RPBE + transition-state theory with r2SCAN vibrations predicts that the Cu-Al compound Cu3Al (Pmmn) (no deviation from stoichiometry, axial ratio b/a greater than 1) (remark: the same calculation in r2SCAN missed its lab check on diffusion in compounds; leaves out a mechanism that could be faster; a lower path may exist) has a diffusion activation energy Q of Cu along [010] for net transport, not tracer diffusion, at 300 °C of 1.58 eV, a log₁₀(Db / cm² s⁻¹) for net Cu transport at 100 °C (non-tracer) of -22.7, a log₁₀(Db / cm² s⁻¹) for net Cu transport at 300 °C (non-tracer) of -15.2 and a log₁₀(Db / cm² s⁻¹) for net Cu transport at 400 °C (non-tracer) of -13.2.